{"compound": "LaZnAs2", "system": "thin film exposing the (100) face, about 8 Å thick (on the ordered crystal's own axes), with Ag for the outermost Zn", "method": "r2SCAN meta-GGA", "calculated bandgap [eV]": 0.00}
{"compound": "Fe2Co2PtNi", "space_group": "P-3m1", "system": "(11-20) face, 8.1 Å film", "method": "r²SCAN+rVV10", "remark": "doubtful: it includes the strain energy of another functional's geometry", "surface formation energy [J/m^2]": 2.63}
{"compound": "Al2CS", "space_group": "P-4m2", "system": "Hg substitutional on Al, 1 in 16", "method": "DFT-LDA", "remark": "doubtful: it includes the strain energy of another functional's geometry", "substitution energy E_sub [eV]": 3.63}
{"compound": "Ta2WGe6", "space_group": "C222", "system": "(001) face, 13.4 Å film", "method": "r2SCAN meta-GGA", "mean distance to the closest neighbouring atom [Å]": 2.565, "z_max − z_min of the slab's atomic positions [Å]": 11.60, "shortest interatomic distance d_min [Å]": 2.523}
{"compound": "Ca2YAu3", "space_group": "C2/m", "system": "La substitutional on Y, 1 in 4", "method": "GGA-PBEsol", "electronic DOS in a window of about ±0.4 eV centered on the Fermi energy [states/eV per atom]": 0.596}
{"compound": "GaAl2N2P", "space_group": "P1", "system": "Ge substitutional on Al (site 3 of 4), 1 in 8", "method": "HSE06 hybrid DFT", "remark": "doubtful: it includes the strain energy of another functional's geometry", "substitution energy E_sub [eV]": 3.56}
{"compound": "TiVGe", "space_group": "I4/mmm", "system": "(001) face, 6.9 Å film", "method": "r2SCAN meta-GGA", "mean distance to the closest neighbouring atom [Å]": 2.546, "z_max − z_min of the slab's atomic positions [Å]": 4.321, "shortest interatomic distance d_min [Å]": 2.541}
{"compound": "Sr3Au4Cu2", "space_group": "C2/m", "method": "GGA-PBEsol", "bulk modulus B0 [GPa]": 59}